With sX-LDA, we obtain for a S atom occupying an O lattice site (site 2 of 3) in orthorhombic NO<sub>3</sub>Br (bromine nitrate) in No. 19 (8.33% S substitution) a calculated largest energy gap near the Fermi level of 3.271 eV and a calculated electronic gap between occupied and empty levels of 3.271 eV.
With r2SCAN, we obtain for orthorhombic Au<sub>2</sub>Al in No. 62 a lattice parameter a of 6.821 Å, a cell parameter along the b axis of 3.249 Å, a length of lattice vector c of 8.928 Å, a calculated density of 14.13 g/cc, an average nearest-neighbor distance ⟨d<sub>NN</sub>⟩ of 2.647 Å and a closest atom–atom distance of 2.635 Å.
Calculations on tetragonal double perovskite Cs<sub>2</sub>AgAuCl<sub>6</sub> with r2SCAN yield an enthalpy of formation of -1.32 eV per atom.
Calculations on monoclinic VOF<sub>2</sub> (vanadium oxydifluoride) in No. 9 with HISS (remark: doubtful) yield a calculated largest energy gap near the Fermi level of 4.712 eV.
Calculations on trigonal BaCa<sub>2</sub>P<sub>2</sub>(10-11) in No. 164 (3.6 Å thick) with vdW-DF2 yield a calculated electronic band gap of 0.90 eV.
Calculations on a Ga atom occupying a Pb lattice site (site 1 of 2) in monoclinic Mg<sub>2</sub>Pb<sub>3</sub>S<sub>5</sub> in No. 12 (site fraction 1/12) with r2SCAN yield a lattice parameter a of 6.845 Å, a cell parameter along the b axis of 3.956 Å, a length of lattice vector c of 16.91 Å, a mean distance between the dopant and its 6 nearest neighbours of 2.909 Å and a per-atom volume change ΔV/V<sub>0</sub> of -1.087 %.
Calculations on tetragonal TiV<sub>2</sub>Cr in No. 123 with r2SCAN yield a lattice parameter a of 2.943 Å, a length of lattice vector c of 6.310 Å, a calculated density of 6.129 g/cc, an average nearest-neighbor distance ⟨d<sub>NN</sub>⟩ of 2.557 Å and a closest atom–atom distance of 2.498 Å.
With PBEsol, we obtain for a (110) film of CoGaGe (~10 Å thick, indexed on the ordered crystal's axes, outermost Co replaced by Mn) a work function of 4.40 eV.